[rev-vdW-DF2] elementary step CH3N* → CH3* + N* at the Al/Ir-terminated (110) surface of IrAl: stretched C-N bond length in the TS geometry (bond breaking) = 1.98 Å, imaginary frequency of the transition state (magnitude, rigid slab) = 601 cm⁻¹, Q_ads^TS (Bader, net) = -1.38 e, zero-point energy contribution to the forward activation barrier = -0.12 eV
[rev-vdW-DF2] loss of one N atom from adsorbed CCN to the surface, forming C2* and N*, on Si-terminated Mo3Si(110): stretched C-N bond length in the TS geometry (bond breaking) = 2.03 Å, imaginary frequency of the transition state (magnitude, rigid slab) = 398 cm⁻¹, Q_ads^TS (Bader, net) = -3.42 e, zero-point energy contribution to the forward activation barrier = -0.07 eV
[rev-vdW-DF2] the reaction CH2NCH2* → CH2N* + CH2* on Si-terminated tetragonal WSi2(112) (remark: the surface itself rearranges): stretched C-N bond length in the TS geometry (bond breaking) = 2.29 Å, imaginary frequency of the transition state (magnitude, rigid slab) = 312 cm⁻¹, Q_ads^TS (Bader, net) = -2.37 e, zero-point energy contribution to the forward activation barrier = -0.10 eV
[rev-vdW-DF2] reaction CH2NH2* → CH2* + NH2* on Si-terminated IrSi(011) (axes b < a < c): stretched C-N bond length in the TS geometry (bond breaking) = 2.15 Å, imaginary frequency of the transition state (magnitude, rigid slab) = 371 cm⁻¹, Q_ads^TS (Bader, net) = -0.57 e, zero-point energy contribution to the forward activation barrier = -0.12 eV
[rev-vdW-DF2] CH2CNCH2* dissociation into CH2N* and CH2C* on the Al/Rh-terminated RhAl(110) surface: stretched C-N bond length in the TS geometry (bond breaking) = 2.12 Å, imaginary frequency of the transition state (magnitude, rigid slab) = 297 cm⁻¹, Q_ads^TS (Bader, net) = -1.46 e, zero-point energy contribution to the forward activation barrier = -0.09 eV
[rev-vdW-DF2] CH3N(CH)CH* → CH3NCH* + CH* on Ir(111): stretched C-N bond length in the TS geometry (bond breaking) = 2.05 Å, imaginary frequency of the transition state (magnitude, rigid slab) = 495 cm⁻¹, Q_ads^TS (Bader, net) = -0.43 e, zero-point energy contribution to the forward activation barrier = -0.11 eV
[rev-vdW-DF2] CH3C(CH)(CH3)NH2* → CH3C(CH)CH3* + NH2* on Cu(111): stretched C-N bond length in the TS geometry (bond breaking) = 2.23 Å, imaginary frequency of the transition state (magnitude, rigid slab) = 305 cm⁻¹, Q_ads^TS (Bader, net) = -0.59 e, zero-point energy contribution to the forward activation barrier = -0.14 eV
[rev-vdW-DF2] the reaction CH3C(CH2)(CH3)N* → CH3C(CH2)CH3* + N* on Mo(111): stretched C-N bond length in the TS geometry (bond breaking) = 2.02 Å, imaginary frequency of the transition state (magnitude, rigid slab) = 266 cm⁻¹, Q_ads^TS (Bader, net) = -1.43 e, zero-point energy contribution to the forward activation barrier = -0.04 eV
[rev-vdW-DF2] the reaction CCN* → C2* + N* on Al/Ni-terminated NiAl(110): stretched C-N bond length in the TS geometry (bond breaking) = 1.78 Å, imaginary frequency of the transition state (magnitude, rigid slab) = 485 cm⁻¹, Q_ads^TS (Bader, net) = -2.81 e, zero-point energy contribution to the forward activation barrier = -0.07 eV
[rev-vdW-DF2] reaction CNH* → NH* + C* on Si-terminated ZrSi2(021) (axes c < a < b): stretched C-N bond length in the TS geometry (bond breaking) = 1.89 Å, imaginary frequency of the transition state (magnitude, rigid slab) = 403 cm⁻¹, Q_ads^TS (Bader, net) = -2.70 e, zero-point energy contribution to the forward activation barrier = -0.06 eV
[rev-vdW-DF2] CH3CH(CH3)NCHCH* dissociation into CH3CH(CH3)N* and C2H2* on the Ni/Si-terminated NiSi(111) surface (remark: the surface itself rearranges): stretched C-N bond length in the TS geometry (bond breaking) = 2.05 Å, imaginary frequency of the transition state (magnitude, rigid slab) = 283 cm⁻¹, Q_ads^TS (Bader, net) = -2.48 e, zero-point energy contribution to the forward activation barrier = -0.10 eV
[rev-vdW-DF2] loss of one N atom from adsorbed CH3N to the surface, forming CH3* and N*, on Al-terminated Al3Ta(110): stretched C-N bond length in the TS geometry (bond breaking) = 2.12 Å, imaginary frequency of the transition state (magnitude, rigid slab) = 522 cm⁻¹, Q_ads^TS (Bader, net) = -1.96 e, zero-point energy contribution to the forward activation barrier = -0.13 eV